formula & symmetry & theory & volume [Å³/atom] \\
\hline
RbLi3SiO4 & P2 & DFT (r2SCAN) & 14.8 \\